Simulation summary

At the optB88-vdW level, HfZrMo3W [R3m] (remark: doubtful: it includes the strain energy of another functional's geometry) shows an excess enthalpy over a mechanical mixture of F-43m HfZrW4 and F-43m HfZrMo4 of 8.318 meV atom⁻¹.